When hole transport in silver cadmium gallium sulfide (AgCd₂GaS₄) in I4̄2m is calculated with HSE06 + spin-orbit coupling, the absolute Seebeck coefficient S(T = 900 K) at doping level N = 1e+18 cm⁻³ is 782 uV/K, the absolute Seebeck coefficient S(T = 900 K) at doping level N = 1e+19 cm⁻³ is 584 uV/K, the absolute Seebeck coefficient S(T = 900 K) at doping level N = 1e+20 cm⁻³ is 387 uV/K and the absolute Seebeck coefficient S(T = 900 K) at doping level N = 1e+21 cm⁻³ is 200 uV/K.
When hole transport in Ga₂TeS₂ in I4₁md is calculated with r2SCAN + spin-orbit coupling, the absolute Seebeck coefficient S(T = 300 K) at doping level N = 1e+18 cm⁻³ is 572 uV/K, the absolute Seebeck coefficient S(T = 300 K) at doping level N = 1e+19 cm⁻³ is 382 uV/K, the absolute Seebeck coefficient S(T = 300 K) at doping level N = 1e+20 cm⁻³ is 237 uV/K and the absolute Seebeck coefficient S(T = 300 K) at doping level N = 1e+21 cm⁻³ is 126 uV/K.